Calculated properties

| compound | space group | method | result |
|---|---|---|---|
| AlMnTa | Imma, No. 74 | r2SCAN meta-GGA | average net Bader charge per Ta atom 0.36 e; average net Bader charge per Mn atom -1.27 e; average net Bader charge per Al atom 0.91 e |
| GaPdF5 | Immm, No. 71 | r2SCAN shifted to the HSE06 gap | zero-frequency electronic refractive index 1.57; electronic contribution to the dielectric constant 2.47; optical constant n at 589 nm 1.60; Δn(λ → ∞) 0.113; birefringence value (Δn) at λ = 589 nm 0.139; Abbe coefficient 28 |
| Ag3Mg6Sr2 | P-62m, No. 189 | r2SCAN meta-GGA | ε_2^inter(3 eV) 3.0; ε_2^inter(5 eV) 1.6 |
| LiKCs2Te2 | Ibam, No. 72 | r2SCAN+rVV10 shifted to the HSE06 gap | threshold energy for direct absorption of 1 per micrometer 3.10 eV; theoretical blueshift of the absorption onset from the bandgap 0.14 eV; threshold energy for direct absorption of 10 per micrometer 3.58 eV; absorption coefficient at 589 nm from direct transitions 0.00 per μm; maximum theoretical PV efficiency for a 0.5-micrometer-thick absorber (direct absorption only) 3.4 % |